LaCrB4 [Pbam] | r2SCAN | atomic volume 11 Å³ per atom
Zr₉Ta₇N₂₄ [R3] | r2SCAN | atomic volume 12 Å³ per atom
CsPb₅ScO₁₂ [C2/m] | r2SCAN+rVV10 | atomic volume 16 Å³ per atom
RuB [P6̄m2] | r2SCAN | atomic volume 10 Å³ per atom
Nb₃O₇ [P2₁/m] | r2SCAN+rVV10 | atomic volume 13 Å³ per atom
Ag₆Mn₅PoF₃₆ [P1] | r2SCAN+U | atomic volume 13 Å³ per atom
Ca₄V₉C₁₉ [Cmmm] | r2SCAN | atomic volume 11 Å³ per atom
BaAl₃O(BO₃)₃ [P2₁3] | r2SCAN | atomic volume 15 Å³ per atom